ZnCdAt₄ (space group P222₁, orthorhombic) was studied in PBEsol (remark: without LO-TO splitting), where its top optical phonon equals 171 cm⁻¹.

MgCd₃STe₃ (space group Pm, monoclinic) was studied in r2SCAN (remark: without LO-TO splitting), where its top optical phonon equals 307 cm⁻¹.

Within r2SCAN+rVV10, SnSSe (space group P2₁/m, monoclinic) (remark: without LO-TO splitting) is found to have a top optical phonon of 313 cm⁻¹.

InGa₄N₅ (space group Imm2, orthorhombic) was studied in PBEsol (remark: without LO-TO splitting), where its top optical phonon equals 673 cm⁻¹.

Within SOGGA, Ba₂Cu (space group P3̄m1, trigonal) (remark: without LO-TO splitting) is found to have a top optical phonon of 114 cm⁻¹.

Zn₄InGaO₇ (space group P6₃/mmc, hexagonal) (under biaxial strain of -3.6% in the (112̄0) plane) was studied in r2SCAN (remark: without LO-TO splitting), where its top optical phonon equals 678 cm⁻¹.

B2 CoHf was studied in MACE-MPA-0 (machine-learned potential) (remark: not the ground state; without LO-TO splitting), where its top optical phonon equals 132 cm⁻¹.

Within PBEsol, IrCo₂Al₃ (space group Cmmm, orthorhombic) (remark: without LO-TO splitting) is found to have a top optical phonon of 400 cm⁻¹.

CuSn₂Sb (space group R3m, rhombohedral) was studied in PET-OMAD-S (machine-learned potential) (remark: without LO-TO splitting), where its top optical phonon equals 168 cm⁻¹.

Within SevenNet-0 (machine-learned potential), YAlF₆ (space group Fm3̄m, cubic) (remark: without LO-TO splitting) is found to have a top optical phonon of 629 cm⁻¹.

Nb₅Cr (space group P4/mmm, tetragonal) was studied in PET-OMat-S (machine-learned potential) (remark: without LO-TO splitting), where its top optical phonon equals 250 cm⁻¹.

Sc4PSe3 (space group Pm-3m) (+2% biaxial strain in the (111) plane) was studied in PBEsol (remark: without LO-TO splitting), where its top optical phonon equals 283 cm⁻¹.

Within PET-OMat-S (machine-learned potential), V₃CuN (space group Pm3̄m, cubic) (fixed Co₃CuN cell) (remark: without LO-TO splitting) is found to have a top optical phonon of 938 cm⁻¹.

Within SevenNet-l3i5 (machine-learned potential), In₂Si (space group I4/mcm, tetragonal) (remark: doubtful: it relaxed to a cell whose proportions differ from the given one's by over 8%; without LO-TO splitting) is found to have a top optical phonon of 138 cm⁻¹.

Within r2SCAN, SrSiO₃ (space group Pm3̄m, cubic) (remark: without LO-TO splitting) is found to have a top optical phonon of 635 cm⁻¹.

Within r2SCAN, CaTi₂Pt₂ (space group I4/mmm, tetragonal) (remark: without LO-TO splitting) is found to have a top optical phonon of 301 cm⁻¹.